Computed values

We ran DFT (PBEsol) on Nb2WMo4 (Fmm2, No. 42) and found that its average DOS within approximately ±0.2 eV of the Fermi level is 0.547 states/eV per atom.
We ran DFT (PBEsol) on HfAg8 (I4/mmm, No. 139) (remark: without LO-TO splitting) and found that its highest-frequency Γ mode without LO–TO splitting is 153 1/cm.
We ran DFT-LDA on InGaSSe (P3m1, No. 156) and found that its c33 is 34.60 GPa, its c44 is 14.58 GPa and its Poisson's ratio (Voigt–Reuss–Hill average) is 0.259.
We ran HSE06 hybrid DFT on La4Bi3Te (P2/c) (-0.5% biaxial strain in the (100) plane) and found that its average DOS within approximately ±0.4 eV of the Fermi level is 0.274 states/eV per atom, its E_strain is 0.448 meV atom⁻¹ and its average in-plane stress (tensile positive) is -0.405 GPa.
We ran OFR2 on TaO (P4/nmm) and found that its average DOS within approximately ±0.2 eV of the Fermi level is 0.618 states/eV per atom and its mean Fermi velocity ⟨vF⟩ is 3.922 10⁵ m/s.
We ran r2SCAN meta-GGA on CdPb4SeTe4 (Imm2, No. 44) and found that its ΘD (elastic) is 161.4 K.
When Ni5Al6 (Immm, No. 71) is calculated with HSE06 hybrid DFT, the heat of formation is -0.68 eV atom⁻¹.
When CaZnGe2O6 (R-3, No. 148) is calculated with mBJ (remark: doubtful), the hole eff. mass (directional harmonic avg.) is 2.954 mₑ.
We ran r2SCAN meta-GGA on NiPtCuAl3 (Pmm2, No. 25) (at 7.5 GPa) and found that its mean atomic volume is 15.1 Å³/atom.
We ran MS-B86bl on W2MoCo3 (Pmm2, No. 25) (at 3 GPa) and found that its average DOS within approximately ±0.2 eV of the Fermi level is 1.097 states/eV per atom.
We ran DFT (PBEsol) on Cr2VNb2N5 (P1, No. 1) (remark: doubtful) and found that its heat of formation is -0.90 eV atom⁻¹.
We ran MACE-MPA-0 (machine-learned potential) on CsErSe2 (R-3m, No. 166) and found that its c44 is 21.38 GPa, its Poisson's ratio (Voigt–Reuss–Hill average) is 0.230, its longitudinal acoustic velocity (polycrystalline average) is 3.339 km s⁻¹, its polycrystalline shear wave velocity is 1.977 km s⁻¹ and its ΘD (elastic) is 203.9 K.
We ran MACE-MPA-0 (machine-learned potential) on LaHfBiO6 (P312) (remark: without LO-TO splitting) and found that its highest-frequency Γ mode without LO–TO splitting is 621 1/cm.
When Cd2HgZnS4 (Pm, No. 6) is calculated with MACE-MPA-0 (machine-learned potential), the isotropic shear modulus μ (Hill approximation) is 16.67 GPa, the VRH-averaged elastic modulus E is 45.17 GPa, the Poisson's ratio (Voigt–Reuss–Hill average) is 0.355, the longitudinal acoustic velocity (polycrystalline average) is 3.782 km s⁻¹, the polycrystalline shear wave velocity is 1.794 km s⁻¹ and the ΘD (elastic) is 206.0 K.
When Co3PtNi2 (I41/amd) (+1.2% biaxial strain in the (001) plane) is calculated with PET-OMat-S (machine-learned potential), the E_strain is 2.197 meV atom⁻¹ and the average in-plane stress (tensile positive) is 2.460 GPa.
When PbSnO3 (I4/mcm, No. 140) (+1.5% equibiaxial strain in (001)) is calculated with HSE06 hybrid DFT, the perpendicular strain ε⊥ along the (001) normal is -1.182 %.